Task: estimate the SCAN+rVV10 result for Ru5Ir(10-10) surface (P-62m) (t_film = 12.1 Å).
Answer: DOS near EF (about ±0.2 eV) 1.242 states/eV per atom

Q: What does DFT-r2SCAN give for BaMg2AuZn(100) surface (I4mm) (t_film = 6.7 Å) (remark: doubtful)?
A: The DOS near EF (about ±0.2 eV) is 0.698 states/eV per atom.

Q: What does r2SCAN+SOC give for HfIr8 (I4/mmm)?
A: The DOS near EF (about ±0.2 eV) is 1.053 states/eV per atom.

Q: What does DFT-PBEsol give for the (001) surface of Hf2Au8Zn (Immm) (6.3 Å film)?
A: The DOS near EF (about ±0.2 eV) is 0.324 states/eV per atom.

Q: What does DFT-HSE06 give for Ca3Mg4La (P4/mmm)?
A: The DOS near EF (about ±0.2 eV) is 0.840 states/eV per atom.

Q: What does r2SCAN+SOC give for Nb5WMo4(101) surface (P4/mmm) (t_film = 12.5 Å) (remark: doubtful)?
A: The DOS near EF (about ±0.2 eV) is 0.854 states/eV per atom.

Task: estimate the rev-vdW-DF2 result for a sheet of Hf4S5SeTe2 (Pm) (1 layer).
Answer: DOS near EF (about ±0.2 eV) 0.183 states/eV per atom

Task: estimate the optB86b-vdW result for HfZrBi(110) surface (I4mm) (t_film = 10.6 Å).
Answer: DOS near EF (about ±0.2 eV) 1.195 states/eV per atom

Q: What does DFT-r2SCAN give for FeCo3Ge(110) surface (Cmcm) (t_film = 7.6 Å)?
A: The DOS near EF (about ±0.2 eV) is 0.543 states/eV per atom, the spin polarization ratio near the Fermi energy is -39.13 % and the largest single-site spin moment (m_max) is 3.204 μB.

Task: estimate the DFT-HSE06 result for the (010) surface of Rh5Al (Cmmm) (11.4 Å film).
Answer: DOS near EF (about ±0.2 eV) 0.713 states/eV per atom

Task: estimate the DFT-HSE06 result for the (100) surface of Ga2Al3O8 (C2/m) (4.5 Å film).
Answer: DOS near EF (about ±0.2 eV) 0.384 states/eV per atom

Task: estimate the DFT-r2SCAN result for Fe5Ga(100) surface (Cmmm) (t_film = 3.9 Å).
Answer: DOS near EF (about ±0.2 eV) 0.680 states/eV per atom, spin polarization ratio near the Fermi energy -48.68 % and largest single-site spin moment (m_max) 3.045 μB

Task: estimate the DFT-HSE06 result for the (100) surface of Pd3Au2AgSn6 (C2/m) (6.6 Å film).
Answer: DOS near EF (about ±0.2 eV) 0.335 states/eV per atom

Task: estimate the DFT-r2SCAN result for the (11-20) surface of CaVB4 (P6/mmm) (9.1 Å film).
Answer: DOS near EF (about ±0.2 eV) 0.329 states/eV per atom

Q: What does rev-vdW-DF2 give for a two-dimensional crystal of OsOF3 (Cmcm) (2-layer) (remark: doubtful)?
A: The DOS near EF (about ±0.2 eV) is 0.169 states/eV per atom.

Task: estimate the DFT-HSE06 result for Y2Pt6Al (C2/m).
Answer: DOS near EF (about ±0.2 eV) 0.352 states/eV per atom

Q: What does DFT-r2SCAN give for a (001) film of MoNiB2 (about 13 Å thick (on the ordered crystal's own axes), with Pt for the outermost Ni)?
A: The DOS near EF (about ±0.2 eV) is 0.370 states/eV per atom.

Task: estimate the DFT-PBEsol result for EuCdSn(10-10) surface (P63mc) (t_film = 4.2 Å) (remark: doubtful).
Answer: DOS near EF (about ±0.2 eV) 1.417 states/eV per atom

Task: estimate the DFT-r2SCAN result for the (010) surface of La2NiGaSi2 (Imm2) (8.4 Å film).
Answer: DOS near EF (about ±0.2 eV) 0.506 states/eV per atom

Q: What does WC give for Ba2CuZn (P63/mmc)?
A: The DOS near EF (about ±0.2 eV) is 0.755 states/eV per atom, the Hill shear modulus is 5.82 GPa, the Young's modulus E in the Hill approximation is 16.09 GPa, the second-order elastic constant C44 is 2.03 GPa, the transverse sound velocity vt of the polycrystalline aggregate is 1.093 km/s and the Debye temperature derived from elastic moduli is 113.0 K.

Task: estimate the DFT-PBEsol result for Hf2Ir(001) surface (I4/mmm) (t_film = 5.2 Å).
Answer: DOS near EF (about ±0.2 eV) 0.775 states/eV per atom

Q: What does DFT-r2SCAN give for a (100)-oriented slab of SrAu2Al2 (thickness ≈ 9 Å, indices referred to the ordered cell, Ga substituted for the outermost Al)?
A: The DOS near EF (about ±0.2 eV) is 0.643 states/eV per atom.

Task: estimate the HISS result for Hf6MnZn5(001) surface (Immm) (t_film = 13.7 Å).
Answer: DOS near EF (about ±0.2 eV) 0.494 states/eV per atom

Q: What does DFT-HSE06 give for the (110) surface of TaV2Ru (F-43m) (8.6 Å film)?
A: The DOS near EF (about ±0.2 eV) is 0.684 states/eV per atom.